Simulation summary

According to r2SCAN+rVV10 on rescaled rev-vdW-DF2 geometries, a single Hf-for-Cu substitution 1.0 Å under the terminating Al plane of θ-CuAl2(001) (remark: the same calculation in rev-vdW-DF2 missed its lab check on pure metals; a whole plane shifted sideways, so it may depend on the slab's size) has a substitution energy (Hf taken from solid Hf, Cu returned to solid Cu) of 0.77 eV.
At the HSE06 on r2SCAN+rVV10 geometries level, monoclinic (P21/c) ZrO2 with Mg on 3.12% of the cation sites and compensating vacancies on 1.56% of the O sites (clamped to the polar phase's (001) plane at +2% biaxial strain, in its own lowest orientation, one quasi-random Zr31MgO63 cell) (remark: not checked against measurements) shows an energy relative to the polar Pca21 film of -96.2 meV per formula unit.
According to RPBE, pseudomorphic Re on Au(100) (remark: the same calculation in r2SCAN+rVV10 missed its lab check on wetting) has an energy per atom to add monolayer 1 from the unstrained bulk metal (negative if it wets) of 2.82 eV, an energy per atom to add monolayer 2 from the unstrained bulk metal of -1.03 eV, an energy per atom to add monolayer 3 from the unstrained bulk metal of 0.90 eV, a change in surface energy from the first monolayer, against the bulk metal of 5.13 J/m², a binding energy per atom of the first monolayer against free atoms (positive if bound) of 4.22 eV and an energy per atom to bury the first monolayer under the substrate's top layer of -1.23 eV.
According to DFT (r2SCAN), missing oxygen atom in amorphous In-Zn oxide with an In-to-Zn atomic ratio of 2:1 (model 5 (168 atoms/cell), Fermi level at EC, reservoir ½O2) (remark: a learned potential made the glass; not checked against measurements; corrected for the glass's own relaxation) has a formation energy at the most stable site (charge +2) of 1.15 eV.
At the DFT (r2SCAN) level, a defect pair of a nitrogen dopant on a carbon site and nitrogen at an interstitial site in 4H-SiC (4H polytype, charge 0, Cs symmetry, local vibrational mode: the highest of 5, shared by the defect's N and N) shows a harmonic wavenumber of 1227 cm-1 and a harmonic wavenumber (¹⁵N in place of ¹⁴N at both of the defect's N) of 1186 cm-1.
At the CCSD(T) with measured sublimation enthalpies level, the reaction RhCl(PF3)2(g) + 1/2 H2O2(g) → Rh(s) + 2 PF3(g) + 1/2 O2(g) + HCl(g) shows a reaction enthalpy at 298 K of 0.42 eV.
At the HSE06 on r2SCAN geometries level, vacancy-mediated migration of copper in W2C in P-31m, No. 162 (on the W sublattice, in a pair with one W vacancy) (remark: not checked against measurements; a hybrid on so coarse a k-mesh is unreliable in a metal; activation energies built on it missed their lab check) shows a migration barrier (along [001]) of 2.95 eV.
According to DFT (r2SCAN), interstitial H in amorphous In-Ga-Zn oxide (In:Ga:Zn = 1:1:2) (charge -1, as a hydroxyl whose O is bonded to Zn at 2.04 Å, Ga at 2.10 Å, Zn at 2.15 Å, with the next O 1.82 Å from H) (remark: a learned potential made the glass; this method's wavenumbers just missed their lab check) has a harmonic O-H stretch wavenumber of 3526 cm-1, a O-H bond length of 0.973 Å and a Bader charge of H of 0.59 e.
According to scalar-relativistic ωB97M-V, a pair of neutral F and W atoms in vacuum (ΔE = E_pair − ΣE_atom, lowest electronic state identified) (remark: not checked against measurements) has an interaction energy (0.5 Å apart) of 967.6 eV, an interaction energy (0.6 Å apart) of 523.9 eV and an interaction energy (0.7 Å apart) of 289.4 eV.
At the PBE0-D3(BJ) on r2SCAN+rVV10 geometries level, one HCl molecule in fluorosilicate glass (SiOF) with 7% F (modelled as Si36F8O68) (remark: not checked against measurements; the glass is a bond-switching model) shows a barrier to permeation (highest point of the easiest path through the glass, relative to the free gas, median over 5 cells) of 0.68 eV and a barrier to diffusion (highest point of the easiest path through the glass, relative to the lowest site, median over 5 cells) of 1.06 eV.
At the PBEsol ΔSCF on r2SCAN+rVV10 geometries level, a Si atom (in C7H20NSi, which has no bond to the surface; bonded to 3 C and N) of reacted SiMe3(NEt2) (turned into C7H20NSi (with H from the slab, with no bond to the surface)) on Ru(0001) fully covered with fcc-site H (adsorbate coverage of 0.99 per nm²) (remark: not checked against measurements; other products may be lower; the hole is probably overscreened in this small cell; a charge-transfer final state, so the main line may lie higher) shows a core-level Si 2p3/2 binding-energy shift (relative to Si bonded to N and 3 C in gaseous SiMe3(NEt2), after adding the adsorbate-free surface's work function) of 1.72 eV.
According to PBEsol ΔSCF on HSE06 geometries, a Si atom (bonded to 3 Si at 2.34 to 2.38 Å; 2.3 Å from the defect's centre; 2.5 Å into the Si0.75Ge0.25 from the interface) at a Si vacancy (charge -1; spin moment 1 μB; 4.5 Å into the Si0.75Ge0.25 from the interface) in a stack of SiO2 on Si0.75Ge0.25(110) strained to Si (remark: atoms' shifts narrowly missed their lab check; one small model of the interface; the mean of any spin-split line; the frozen core made Si's shifts 12% too large in test molecules) has a core-level Si 2p binding-energy shift (relative to the same atom without the defect) of -1.17 eV.
At the r2SCAN+rVV10 level, SiCl4 adsorbed on hydroxylated α-Al2O3(0001), with 15.3 bridging OH per nm² (coverage 0.73 per nm², intact) (remark: not checked against measurements) shows an adsorption energy (negative if bound) of -0.45 eV.
At the ωB97X-D3(BJ) level, gaseous Hf(MeCp)2⁻ (quartet, anion of: bis(methylcyclopentadienyl)hafnium) (remark: more diffuse functions might bind the anion more) shows a shortest Hf-C distance (center to ligand) of 2.433 Å, a longest Hf-C distance (center to ligand) of 2.494 Å and a MeCp-Hf-MeCp angle of 145 degrees.
At the r2SCAN ΔSCF on r2SCAN+rVV10 geometries level, an F atom (bonded to Ti of the surface) of reacted MoF6 (split into F5Mo (on O and Ti) and F (on Ti)) on clean (101)-oriented anatase-type TiO2 surface (adsorbate coverage of 0.86 per nm²) (remark: its lab check passed, but had no case like this; other products may be lower) shows a core-level F 1s binding energy (from the vacuum level of the adsorbate-free surface, calibrated to one measured line) of 689.46 eV.
According to HSE06 ΔSCF on r2SCAN+rVV10 geometries, a surface N atom (bonded to 2 H, N and Al; donating 2 H bonds to N; level with the adsorbate-free surface's top heavy atom) beside reacted F2 (split into HF (with H from the slab, with no bond to the surface) and F (on Al)) on NH2-terminated AlN(0001) with NH3 replacing NH2 on one in four of the top Al atoms (adsorbate coverage of 1.00 per nm²) (remark: its lab check passed, but had no case like this; the slab has an unscreened polarization field; the slab's own field lowers the top's lines by roughly 0.55 eV against the substrate's; other products may be lower) has a core-level N 1s binding energy (from the vacuum level of the adsorbate-free surface, calibrated to one measured line) of 404.27 eV and a core-level N 1s binding-energy shift (relative to the substrate's own line) of 3.51 eV.